DFT results

Calculations on a regular Hf-O bond near the interface of amorphous HfO2 on amorphous InGaZn4O7 (1.7 Å into the amorphous HfO2 from interface 2, total charge 0, reaction: Hf-O + H2 → Hf-H + H-O) with HISS (remark: one path at one site in one model; not checked against measurements) yield an energy of the initial state relative to the neutral site alone and H2 in the gas of 2.03 eV, an energy of the transition state relative to the neutral site alone and H2 in the gas of 2.44 eV and an energy of the final state relative to the neutral site alone and H2 in the gas of 1.74 eV.

Calculations on an O vacancy near the interface of amorphous Al2O3 on amorphous InGa3Zn2O8 (1.3 Å into the amorphous Al2O3 from interface 2, total charge 0, reaction: the O vacancy + H2 → 2 H on its cations) with HISS (remark: one path at one site in one model; not checked against measurements) yield an energy of the initial state relative to the neutral site alone and H2 in the gas of 1.10 eV, an energy of the transition state relative to the neutral site alone and H2 in the gas of 1.47 eV and an energy of the final state relative to the neutral site alone and H2 in the gas of -0.52 eV.

Calculations on regular Si-Si bond near the Si₄O₅N₂/Si(001) interface (0.1 Å into the amorphous Si4O5N2 from interface 2, total charge 0, reaction: Si-Si + H2 → Si-H + H-Si) with HISS (remark: one path at one site in one model; not checked against measurements) yield an energy of the initial state relative to the neutral site alone and H2 in the gas of 0.25 eV and an energy of the final state relative to the neutral site alone and H2 in the gas of 1.34 eV.

With RPBE, we obtain for O-vacancy defect near the interface of an amorphous SiO₂ film on amorphous InGaZnO₄ (model #2) (6.6 Å into the amorphous InGaZnO4 from interface 1, total charge 0, reaction: the O vacancy + H2 → 2 H on its cations) (remark: one path at one site in one model; not checked against measurements) an energy of the initial state relative to the neutral site alone and H2 in the gas of 0.96 eV, an energy of the transition state relative to the neutral site alone and H2 in the gas of 2.24 eV and an energy of the final state relative to the neutral site alone and H2 in the gas of 0.68 eV.

Calculations on an O vacancy near the interface of amorphous HfO2 on amorphous Al2O3 (5.0 Å into the amorphous Al2O3 from interface 1, total charge 0, reaction: the O vacancy + H2 → 2 H on its cations) with r2SCAN+rVV10 (remark: one path at one site in one model; may include a change elsewhere in the stack; not checked against measurements) yield an energy of the initial state relative to the neutral site alone and H2 in the gas of 2.64 eV, an energy of the transition state relative to the neutral site alone and H2 in the gas of 3.17 eV and an energy of the final state relative to the neutral site alone and H2 in the gas of -0.47 eV.

With DFT-HSE06, we obtain for a regular Al-O bond near the interface of amorphous Al₂O₃ on cubic bixbyite (Ia3̄) In₂O₃(001) (0.4 Å into the amorphous Al2O3 from interface 1, total charge 0, reaction: Al-O + H2 → Al-H + H-O) (remark: one path at one site in one model; the bonds that change differ from those named; not checked against measurements) an energy of the initial state relative to the neutral site alone and H2 in the gas of 1.09 eV, an energy of the transition state relative to the neutral site alone and H2 in the gas of 2.29 eV and an energy of the final state relative to the neutral site alone and H2 in the gas of 2.14 eV.

Calculations on an O vacancy near the interface of amorphous HfO2 on amorphous In2O3 (6.5 Å into the amorphous In2O3 from interface 2, total charge 0, reaction: the O vacancy + H2 → 2 H on its cations) with HISS (remark: one path at one site in one model; not checked against measurements) yield an energy of the initial state relative to the neutral site alone and H2 in the gas of 1.03 eV, an energy of the transition state relative to the neutral site alone and H2 in the gas of 1.52 eV and an energy of the final state relative to the neutral site alone and H2 in the gas of 0.38 eV.

Calculations on a regular Al-O bond near the interface of amorphous Al2O3 on amorphous In3GaZn2O8 (0.1 Å into the amorphous In3GaZn2O8 from interface 1, total charge 0, reaction: Al-O + H2 → Al-H + H-O) with RPBE (remark: one path at one site in one model; not checked against measurements) yield an energy of the initial state relative to the neutral site alone and H2 in the gas of 1.13 eV, an energy of the transition state relative to the neutral site alone and H2 in the gas of 3.00 eV and an energy of the final state relative to the neutral site alone and H2 in the gas of 1.99 eV.

With HISS, we obtain for an O vacancy near the interface of nitrided SiO2 on Si(001) (0.2 Å into the amorphous SiO2 from interface 1, total charge 0, reaction: Si-Si + H2 → Si-H + H-Si) (remark: one path at one site in one model; an end point may not be fully relaxed; the path dips below its start; not checked against measurements) an energy of the initial state relative to the neutral site alone and H2 in the gas of 0.63 eV.

With RPBE, we obtain for an O vacancy near the interface of amorphous HfO2 on amorphous In3GaZn2O8 (1.4 Å into the amorphous HfO2 from interface 2, total charge 0, reaction: the O vacancy + H2 → 2 H on its cations) (remark: one path at one site in one model; the H2 is bound to the site; the start is hardly a minimum; not checked against measurements) an energy of the initial state relative to the neutral site alone and H2 in the gas of 1.49 eV.

Calculations on a regular Ga-O bond near the interface of amorphous HfO2 on amorphous InGa3Zn2O8 (2.2 Å into the amorphous InGa3Zn2O8 from interface 1, total charge 0, reaction: Ga-O + H2 → Ga-H + H-O) with DFT-HSE06 (remark: one path at one site in one model; the bonds that change differ from those named; not checked against measurements) yield an energy of the initial state relative to the neutral site alone and H2 in the gas of 0.43 eV, an energy of the transition state relative to the neutral site alone and H2 in the gas of 1.75 eV and an energy of the final state relative to the neutral site alone and H2 in the gas of 0.25 eV.

With DFT-r2SCAN, we obtain for a regular Si-O bond near the interface of SiO2 on the polar faces of Al0.25Ga0.75N (1.6 Å into the amorphous SiO2 from interface 1, the metal face, (0001), of Al0.25Ga0.75N against SiO2, total charge 0, reaction: Si-O + H2 → Si-H + H-O) (remark: one path at one site in one model; may include a change elsewhere in the stack; not checked against measurements) an energy of the initial state relative to the neutral site alone and H2 in the gas of 0.02 eV, an energy of the transition state relative to the neutral site alone and H2 in the gas of 1.25 eV and an energy of the final state relative to the neutral site alone and H2 in the gas of -0.28 eV.

With DFT-r2SCAN, we obtain for V_O defect in the interface region of a-Al₂O₃ on a-SiO₂ (0.9 Å into the amorphous SiO2 from interface 1, total charge 0, reaction: Si-Si + H2 → Si-H + H-Si) (remark: one path at one site in one model; not checked against measurements) an energy of the initial state relative to the neutral site alone and H2 in the gas of -0.01 eV, an energy of the transition state relative to the neutral site alone and H2 in the gas of 2.64 eV and an energy of the final state relative to the neutral site alone and H2 in the gas of 0.86 eV.

Calculations on V_O defect in the interface region of a-ZrO₂ on a-SiO₂ (0.3 Å into the amorphous ZrO2 from interface 1, total charge 0, reaction: the O vacancy + H2 → 2 H on its cations) with HISS (remark: one path at one site in one model; the H2 is bound to the site; the reactants have a lower arrangement; not checked against measurements) yield an energy of the initial state relative to the neutral site alone and H2 in the gas of 0.53 eV.

With r2SCAN+rVV10, we obtain for V_O near the interface of SiO₂ on Si₀.₇₅Ge₀.₂₅(001), Si₀.₇₅Ge₀.₂₅ lattice-matched in plane to Si (2.0 Å into the amorphous SiO2 from interface 1, total charge 0, reaction: Si-Si + H2 → Si-H + H-Si) (remark: one path at one site in one model; may include a change elsewhere in the stack; the reactants have a lower arrangement; not checked against measurements) an energy of the initial state relative to the neutral site alone and H2 in the gas of 0.11 eV.

Calculations on an O vacancy near the interface of amorphous ZrO2 on amorphous Al2O3 (0.1 Å into the amorphous Al2O3 from interface 1, total charge 0, reaction: the O vacancy + H2 → 2 H on its cations) with HISS (remark: one path at one site in one model; the start was held apart, and is no minimum; the H2 is bound to the site; not checked against measurements) yield an energy of the initial state relative to the neutral site alone and H2 in the gas of 0.74 eV.

With r2SCAN+rVV10, we obtain for a regular Hf-O bond near the interface of HfO2/nitrided SiO2 on Si(001) (1.1 Å into the amorphous SiO2 from interface 2, the first interface of SiO2 with HfO2, total charge 0, reaction: Hf-O + H2 → Hf-H + H-O) (remark: one path at one site in one model; the bonds that change differ from those named; an end point may not be fully relaxed; not checked against measurements) an energy of the initial state relative to the neutral site alone and H2 in the gas of -0.02 eV, an energy of the transition state relative to the neutral site alone and H2 in the gas of 2.53 eV and an energy of the final state relative to the neutral site alone and H2 in the gas of 1.77 eV.

With HISS, we obtain for near-interfacial V_O in Si₀.₇₅Ge₀.₂₅(001)/SiO₂/HfO₂ (Si₀.₇₅Ge₀.₂₅ pseudomorphic to Si) (2.6 Å into the amorphous SiO2 from interface 1, the upper (001) face of Si0.75Ge0.25 against SiO2, total charge 0, reaction: among the atoms of Si-Si + H2, a step that breaks H-H and forms Hf-O, Si-H and Si-H) (remark: one path at one site in one model; the reactants have a lower arrangement; not checked against measurements) an energy of the initial state relative to the neutral site alone and H2 in the gas of 0.27 eV.

With DFT-HSE06, we obtain for an O vacancy near the interface of Al2O3 on GaN(0001) (4.8 Å into the amorphous Al2O3 from interface 1, the Ga face, (0001), of GaN against Al2O3, total charge 0, reaction: the O vacancy + H2 → 2 H on its cations) (remark: one path at one site in one model; not checked against measurements) an energy of the initial state relative to the neutral site alone and H2 in the gas of 1.13 eV, an energy of the transition state relative to the neutral site alone and H2 in the gas of 2.18 eV and an energy of the final state relative to the neutral site alone and H2 in the gas of 0.03 eV.

With DFT-HSE06, we obtain for V_O near the interfaces of SiO₂ on the two polar faces of 4H-SiC (3.5 Å into the amorphous SiO2 from interface 1, the Si face, (0001), of 4H-SiC against SiO2, total charge 0, reaction: Si-Si + H2 → Si-H + H-Si) (remark: one path at one site in one model; not checked against measurements) an energy of the initial state relative to the neutral site alone and H2 in the gas of 0.12 eV, an energy of the transition state relative to the neutral site alone and H2 in the gas of 2.03 eV and an energy of the final state relative to the neutral site alone and H2 in the gas of -1.02 eV.

Calculations on a regular Ga-O bond near the interface of amorphous SiO2 on β-Ga2O3(-201) (0.0 Å into the β-Ga2O3 from interface 1, total charge 0, reaction: Ga-O + H2 → Ga-H + H-O) with DFT-r2SCAN (remark: one path at one site in one model; the bonds that change differ from those named; not checked against measurements) yield an energy of the initial state relative to the neutral site alone and H2 in the gas of 0.66 eV, an energy of the transition state relative to the neutral site alone and H2 in the gas of 0.71 eV and an energy of the final state relative to the neutral site alone and H2 in the gas of -0.28 eV.

With DFT-r2SCAN, we obtain for O vacancy close to the Ge(001)/GeO₂ interface (2.1 Å into the amorphous GeO2 from interface 1, total charge 0, reaction: Ge-Ge + H2 → Ge-H + H-Ge) (remark: one path at one site in one model; may include a change elsewhere in the stack; not checked against measurements) an energy of the initial state relative to the neutral site alone and H2 in the gas of 0.18 eV, an energy of the transition state relative to the neutral site alone and H2 in the gas of 2.72 eV and an energy of the final state relative to the neutral site alone and H2 in the gas of 0.76 eV.

Calculations on a regular Ga-O bond near the interface of Al2O3 on Ga-terminated GaAs(001) (0.6 Å into the amorphous Al2O3 from interface 1, the upper cation-terminated (001) face of GaAs against Al2O3, total charge 0, reaction: Ga-O + H2 → Ga-H + H-O) with HISS (remark: one path at one site in one model; not checked against measurements) yield an energy of the initial state relative to the neutral site alone and H2 in the gas of 0.61 eV, an energy of the transition state relative to the neutral site alone and H2 in the gas of 1.56 eV and an energy of the final state relative to the neutral site alone and H2 in the gas of 0.96 eV.

Calculations on a regular Al-O bond near the interface of Al2O3 on cation-terminated In0.5Ga0.5As(001) (1.3 Å into the amorphous Al2O3 from interface 1, the upper cation-terminated (001) face of In0.5Ga0.5As against Al2O3, total charge 0, reaction: among the atoms of Al-O + H2, a step that breaks Ga-O, O-Al, O-Al and H-H and forms Ga-H, In-O and O-H) with HISS (remark: one path at one site in one model; the start differs between HSE06 and r2SCAN; not checked against measurements) yield an energy of the initial state relative to the neutral site alone and H2 in the gas of 0.04 eV.

With DFT-HSE06, we obtain for an O vacancy near the interface of m-HfO₂(001) on a-SiO₂ (6.0 Å into the amorphous SiO2 from interface 1, total charge 0, reaction: Si-Si + H2 → Si-H + H-Si) (remark: one path at one site in one model; an end point may not be fully relaxed; the path dips below its start; the reactants have a lower arrangement; not checked against measurements) an energy of the initial state relative to the neutral site alone and H2 in the gas of 0.16 eV.

Calculations on an O vacancy close to the o-Hf₀.₅Zr₀.₅O₂(100)/a-SiO₂ heterointerface (1.8 Å into the amorphous SiO2 from interface 1, total charge 0, reaction: Si-Si + H2 → Si-H + H-Si) with DFT-r2SCAN (remark: one path at one site in one model; not checked against measurements) yield an energy of the initial state relative to the neutral site alone and H2 in the gas of 0.15 eV and an energy of the transition state relative to the neutral site alone and H2 in the gas of 2.49 eV.

Calculations on ordinary Zn–O bond in the vicinity of the interface of amorphous Al₂O₃ on amorphous InGaZn₄O₇ (0.2 Å into the amorphous Al2O3 from interface 1, total charge 0, reaction: Zn-O + H2 → Zn-H + H-O) with r2SCAN+rVV10 (remark: one path at one site in one model; not checked against measurements) yield an energy of the initial state relative to the neutral site alone and H2 in the gas of 0.50 eV, an energy of the transition state relative to the neutral site alone and H2 in the gas of 2.13 eV and an energy of the final state relative to the neutral site alone and H2 in the gas of 1.76 eV.

Calculations on a regular Al-O bond near the interface of Al2O3 on Al0.25Ga0.75N(0001) (1.6 Å into the amorphous Al2O3 from interface 1, the Ga face, (0001), of Al0.25Ga0.75N against Al2O3, total charge 0, reaction: Al-O + H2 → Al-H + H-O) with DFT-r2SCAN (remark: one path at one site in one model; not checked against measurements) yield an energy of the initial state relative to the neutral site alone and H2 in the gas of 1.75 eV and an energy of the transition state relative to the neutral site alone and H2 in the gas of 2.13 eV.

With DFT-r2SCAN, we obtain for a regular Si-O bond near the interface of SiO2 on the polar faces of GaN (1.3 Å into the amorphous SiO2 from interface 1, the Ga face, (0001), of GaN against SiO2, total charge 0, reaction: among the atoms of Si-O + H2, a step that breaks Ga-O and H-H and forms Ga-H and O-H) (remark: one path at one site in one model; not checked against measurements) an energy of the initial state relative to the neutral site alone and H2 in the gas of -0.03 eV and an energy of the final state relative to the neutral site alone and H2 in the gas of 0.18 eV.

With HISS, we obtain for ordinary Al–O bond in the vicinity of the interface of amorphous Al₂O₃ on amorphous InGaZnO₄ (0.1 Å into the amorphous InGaZnO4 from interface 1, total charge 0, reaction: Al-O + H2 → Al-H + H-O) (remark: one path at one site in one model; the bonds that change differ from those named; not checked against measurements) an energy of the initial state relative to the neutral site alone and H2 in the gas of 0.54 eV and an energy of the final state relative to the neutral site alone and H2 in the gas of 2.26 eV.

With RPBE, we obtain for V_O defect in the interface region of a-HfO₂ on a-InGaZnO₄ (2.6 Å into the amorphous InGaZnO4 from interface 2, total charge 0, reaction: the O vacancy + H2 → 2 H on its cations) (remark: one path at one site in one model; not checked against measurements) an energy of the initial state relative to the neutral site alone and H2 in the gas of 1.22 eV, an energy of the transition state relative to the neutral site alone and H2 in the gas of 1.80 eV and an energy of the final state relative to the neutral site alone and H2 in the gas of 1.07 eV.